Calculated properties

MgTi2WN4 [P6_3/mmc, #194], wavelength: 633, thickness: 10 by PBEsol, from the optical spectrum => plasma energy of the free electrons 3.64 eV
LiO2 (lithium superoxide) [R-3m, #166] by r2SCAN => bulk modulus 62 GPa
Cs2PbSi [I-4c2, #120] by r2SCAN => formation energy -0.26 eV/atom
TbNiSi2 [Cmcm, #63], (100)-oriented surface, non-spin-polarized by r2SCAN => surface energy 1.68 J/m2